DFT results

Compound & Space group & Theory & Calculated band gap [eV] \\
\hline
Sr16SnGe7O32 & P1 & r²SCANh & 4.99 \\
Ba1 La1 Te4 & C2/m & HSE06 & 0.00 \\
As1 Cs2 P2 & Fmmm & HSE06 & 1.07 \\
Ag24 Fe1 O32 Sb7 & P1 & HSE06 & 1.18 \\